DFT results

Bi3Sb (Fm-3m) by PET-OMat-S (machine-learned potential) (remark: doubtful: the cell and its end members may not have kept one structure) => enthalpy of mixing ΔH_mix with respect to pure Im3̄m antimony and Im3̄m bismuth -4.482 meV/atom
bismuth antimonide (BiSb) (#221) by DFT-PBE (remark: doubtful: it includes the strain energy of another functional's geometry) => enthalpy of mixing ΔH_mix with respect to pure Im3̄m antimony and Im3̄m bismuth -3.284 meV/atom